compound; symmetry; system; measured; method; result
PbTe; Fm-3m; on the lattice of BaTe; unstrained PbTe (rocksalt, Fm-3m): smallest direct gap 0.32 eV (300 K); PBEsol; theoretical Eg^dir 0.978 eV
K2Te (potassium telluride); Fm-3m; -2% biaxial strain parallel to (001); -; r²SCAN; "energy relative to the unstrained structure 3.118 meV per atom; avg. in-plane stress (+ = tension) -0.535 GPa"
AuAlGa; F-43m; -; -; PET-OMAD-S (machine-learned potential); incompressibility 95 GPa
ScSe (scandium monoselenide); P6_3/mmc; -; -; PW91; "elastic tensor component C13 67.46 GPa; elastic tensor component C33 145.5 GPa; elastic tensor component C44 70.89 GPa; Hill-averaged Poisson ratio 0.252; polycrystalline P-wave velocity 5.456 km/s; polycrystalline transverse sound velocity 3.144 km/s"